compound & symmetry & case & method & remark & result \\
\hline
CdZn$_4$Te$_4$S & #44 & Ag at an interstitial site & r²SCAN+rVV10 & may include the filling of a band & single-atom silver binding energy in the host -2.31 eV \\
gallium vanadium oxide GaV$_2$O$_6$ & #8 & - & r²SCAN+U & the magnetic order is undecided & total magnetic moment per atom 0.11 μB/atom \\